compound  symmetry  functional  density of states at the Fermi energy [per eV per atom]
AlGa2Au4Sr  R-3m, rhombohedral  r²SCAN  0.28